DFT results

Compound, Case, Functional, Remark, Infrared band strength per cell for out-of-plane polarisation [km/mol]
α-cristobalite SiO2(101) with 4.9 single silanols per nm², "band of the antisymmetric Mo-Cl stretch of Cl bonded to Mo (one mode per cell) at the reacting site before the step O-MoCl4* + BEt3 → O-MoEtCl3* + BEt2Cl (earlier: MoCl5 binds at O-H and loses Cl as HCl), 1.6 nm² cell", GGA-PBEsol, "not checked against measurements; less sure, as it couples to atoms that were held", 0.7